First-principles data

Crystal & System & Functional & Remark & Mean length of the Co–Cl bonds [Å] & Number of solute–H···OH₂ hydrogen bonds to the outer waters & Hydrogen-bond number N$_{HB}$ (donor: outer waters, acceptor: solute) \\
\hline
[CoCl$_6$]3− in water & S = 0 state in an octahedral environment & B3LYP-D4/C-PCM with 12 explicit outer waters & a closed shell was kept, though an open one is lower; a species often fell apart among outer waters & 2.316 & 0.00 & 12 \\